Simulation summary

| Crystal | Space group | System | Functional | Remark | ¹⁹⁷Au isotropic hyperfine coupling constant [MHz] | Gold-197 anisotropic hf parameter b (A∥ = a + 2b) [MHz] |
|---|---|---|---|---|---|---|
| diamond cubic Si | Fd-3m | Au on Si's site next to Se on Si's site, charge +1, spin 1, about C3v symmetry, nucleus: Au with 3 Si at 2.40 Å and 1 Se at 2.74 Å, part of the defect and with the most spin | r2SCAN on HSE06 geometries | transition-metal guests' couplings missed their lab check; the ground state is unsure; the orbital term is left out, and may be large | -57.3 | -10.7 |